Formula	Space group	Theory	Energy of mixing from MnAuCuAl and MnAgCuAl in the F-43m structure [meV/atom]
Mn2AgAuCu2Al2	P-4m2	PET-OMat-S (machine-learned potential)	0.817